DFT results

Mg4SiGe in P4/mmm, point defect Ge_Si⁰, 24-atom cell, chemical potentials of the pure elements | DFT-PBE | formation enthalpy -0.35 eV
CoNiSbI in P3m1, (11-20) face, thickness t = 7.8 Å | DFT-PBEsol | E_surf 0.65 J m⁻²
CoCu2Ti in P4mm, (110) face, thickness t = 4.3 Å | DFT-PBEsol | nearest-neighbor distance averaged over all atoms 2.338 Å | extent of the slab's atomic coordinates along the surface normal 2.383 Å | separation of the closest pair of atoms 2.235 Å
alpha-AlF3, (10-10) face, thickness t = 7.1 Å | HSE03 | CBM depth below vacuum 3.30 eV